[HSE06 on r2SCAN+rVV10 geometries] wurtzite Al0.75Sc0.25N doped with 8.33% Y on the cation sites, σ = 0, Al32Sc12Y4N48 SQS (one configuration), homogeneous P reversal, wurtzite → h-BN-like → inverted wurtzite: theoretical electronic band gap (at the transition state) = 2.84 eV
[RPBE//r2SCAN+rVV10] fluorinated α-Al2O3(0001) with 10.2×10¹⁴ F/cm², reaction Al* + 3 F* + 2 Hhfac(g) → Al vacancy + AlF(hfac)2(g) + 2 HF(g) at a top Al atom (originally bonded to 3 F and 3 O), after surface restructuring, in a cell of 1.37 nm² (remark: r2SCAN+rVV10 missed its lab check on which materials etch; the starting site has a lower form; the surface has many rebuilt forms, and lower ones may exist): overall reaction energy per atom removed = 2.38 eV
[scalar-relativistic r2SCAN] an isolated pair of neutral F and Mn atoms, lowest electronic state found, spin-unrestricted: expectation value of S² at a separation of 1.5 Å = 12
[DD-RSH-CAM] wurtzite cadmium sulfide, tin dopant on a cadmium site (remark: a charge may not be stable): zero-phonon line energy E_ZPL for capture of a hole by the defect with charge +1 = 1.91 eV, reorganization energy for hole capture by the q = +1 defect = 0.67 eV, average phonon energy for hole capture in charge state +1 = 35 meV, Huang–Rhys factor S (lower bound, hole capture, q = +1) = 19.3, classical barrier height E_b for nonradiative h⁺ capture at q = +1 = 0.58 eV, vertical emission energy for radiative hole capture by the +1 state = 1.24 eV
[r2SCAN] InGaZnO4 in the amorphous state, O atom (bonded to 1 In, 1 Ga and 1 Zn at 1.82 to 2.10 Å) (the lower in coupling of 2 such), defect-free, melt-quenched sample 5 (remark: such values missed their lab check; a learned potential made the glass): electric quadrupole coupling constant C_Q of the O-17 nucleus = 5.69 MHz, quadrupole asymmetry parameter η = 0.52
[PBEsol + Kubo-Greenwood] iridium in Fm-3m, B atoms dispersed at random in the lattice interstices, c = 2.9/100 per lattice site, no phonons, direction-averaged (remark: not checked against measurements; spin-orbit coupling, which is left out, would probably raise it): residual electrical resistivity = 5.4 μΩ·cm, residual resistivity per unit defect concentration = 1.9 μΩ cm per % of sites
[r2SCAN] copper dialuminide in I4/mcm, slip along [001] on the (110) plane, cut between adjacent atomic planes with a spacing of 1.35 Å: modulus of the Burgers vector for this slip = 4.800 angstrom
[HSE06 on r2SCAN geometries] silicon in Fd-3m, ordered alloy with Se substituting for 1 of 16 Si atoms, Si15Se (F-43m), uncharged cell, pure shear stress on (111) along [11-2], other stresses zero (remark: not checked against measurements; earlier instabilities weren't tested): theoretical shear strength estimated at the r2SCAN peak-stress strain = 7.59 GPa
[ωB97X-D3(BJ)] precursor complex in the gas-phase ligand metathesis of AlH(CH3)2 with SiH2Cl2 giving Al(CH3)2Cl and SiH3Cl, multiplicity = 1: Si–H distance (bond formed in the reaction) = 2.33 angstrom, silicon-hydrogen bond order from Mayer analysis for the bond that the reaction forms = 0.16
[PBEsol on r2SCAN+rVV10 geometries] RuAl(001)/BaTiO3(001)/RuAl(001) capacitor (P4mm film, Ru-terminated electrodes) under short-circuit boundary conditions, 16 cation planes thick, ending in TiO2 below and BaO above, CsCl-type RuAl strained to fit the film, abrupt single-domain model, at the top electrode (remark: the same calculation in r2SCAN+rVV10 missed its lab check; the electrode is strained by up to 5.9%; carriers spilled into the film in r2SCAN+rVV10, so barriers and fields reflect a pinned band edge, not the interface; includes any change in the interface's bonding): ΔΦ_B for electrons (P away from electrode − P toward electrode) = 0.04 eV
[transition-state theory on r2SCAN+rVV10 (no better than guessing on published processes)] bare Co(0001) as against amorphous TiO2 with 4.1 × 10¹⁴ OH/cm², initial uptake of TiCl4 with no inhibitor, at 10 Pa precursor (remark: this method missed its lab check on sticking probabilities; first steps on ideal surfaces, not a film's selectivity; one patch of a glass that a learned potential made; this approach missed its lab check on selectivity; uptake on Co(0001) may be too high; uptake on TiO2 may be too high): log10 of the uptake rate ratio of Co(0001) to TiO2 at 150 °C = 0.0, log10 of the uptake rate ratio of Co(0001) to TiO2 at 250 °C = 0.0, log10 of the uptake rate ratio of Co(0001) to TiO2 at 350 °C = 0.0
[r2SCAN] P substituting for Co at the Σ9 (221)[1-10] symmetric tilt grain boundary in fluorite CoSi2, lowest-energy site, one solute atom per 1.27 nm²: smallest P-Si spacing around the P solute = 2.23 angstrom, smallest P-Co spacing around the P solute = 2.49 angstrom, Bader charge of the P solute = -1.63 e, Voronoi atomic volume of segregated P = 13.0 Å³
[B2GP-PLYP-D3(BJ)//ωB97X-D3(BJ)] the gas-phase dissociative ionization e⁻ + OsI3 → OsI2⁺ + I + 2 e⁻ (remark: not checked against measurements): 0 K thermochemical threshold energy = 10.84 eV
[r2SCAN] polar orthorhombic (Pca21) ZrO2 with Gd on 6.25% of the cation sites and compensating vacancies on 1.56% of the O sites, (111) film at +2% biaxial strain, one quasi-random Zr30Gd2O63 cell, single domain, axis 1 the long one and 3 along the polarization as counted from fluorite (remark: not checked against measurements; functionals disagree widely): piezoelectric constant e33 = -0.78 C/m²
[r2SCAN+rVV10] tetragonal (P42/nmc) ZrO2 with Ge on 12.5% of the cation sites, with the dopants filling adjacent cation planes in turn, normal to the polar phase's a axis, stress-free, Zr28Ge4O64 cell: mean q_B(Ge) = 2.50 e, mean q_B(Zr) = 2.70 e, mean q_B(O) = -1.33 e
[r2SCAN+rVV10 on rev-vdW-DF2 geometries] (0001) face of bare ruthenium, ordered monolayer of the carboxylic acid C3H6O2 (R-COOH → RCOO* + ½ H2, R = ethyl), areal density 3.97 nm⁻², 1-molecule supercell (remark: not checked against measurements): per-molecule reaction energy ΔE_r (from the uncoated surface and gaseous reactant, ΔE_r < 0 favorable) = -1.59 eV, substrate workfunction (WF) before SAM deposition = 5.17 eV